We ran DFT (LDA) on Fe1 Si1 (P63/mmc) (started as wurtzite) (remark: doubtful) and found that its formation energy is 0.14 eV per atom. When Fe1 Si1 (P213) is measured, the formation enthalpy is -75 kJ/mol, or -0.39 eV/atom.
When ordered Hg0.5Zn0.5Te (R3m) (+1.5% shear strain between [1-100] and [0001]) is calculated with DFT-r2SCAN, the calculated band gap is 0.25 eV.